First-principles data

PBEsol gives KAgTe (P-6m2) an elastic stiffness constant C33 of 28.61 GPa, an elastic stiffness constant C44 of 8.69 GPa, a polycrystalline Poisson's ratio ν (Hill average) of 0.276, a longitudinal sound speed in the polycrystalline material of 3.130 km s⁻¹, a polycrystalline shear wave velocity of 1.742 km s⁻¹ and an elastic Debye temperature θD of 182.9 K.
PET-OMAD-S+D3(BJ) (machine-learned potential) predicts that LiHfPdGa (F-43m) has a longitudinal sound speed in the polycrystalline material of 4.460 km s⁻¹, a polycrystalline shear wave velocity of 2.268 km s⁻¹ and an elastic Debye temperature θD of 309.4 K.
PBEsol gives tetragonal silver lanthanum tungstate (LaAgW2O8) (I-4) an enthalpy of formation of -2.3 eV/atom.
HSE12 gives cubic Cs2CuF6K (Fm-3m) a maximum local spin moment of 1.352 Bohr magnetons.
PBEsol predicts that rhombohedral C5Mo2Si2Ti (R3m) (+1% isotropic strain within the (0001) plane) (remark: without LO-TO splitting) has a top zone-centre optical mode of 764 cm⁻¹.
PET-MAD-S 1.6 (machine-learned potential) gives wurtzite indium(III) phosphide (P63mc) (-0.75% uniaxial deformation along [1-100]) a total energy per atom referenced to zero strain of 0.371 meV per atom and a tension-positive uniaxial stress of -0.613 GPa.
PBEsol predicts that chalcopyrite AgSe2Tl has a wavenumber of the lowest-lying optical phonon at the Brillouin zone centre (negative if imaginary) of 26.98 cm⁻¹.
mBEEF predicts that orthorhombic AlCdInO4 (Imma) has an atomic volume of 12 Å^3/atom.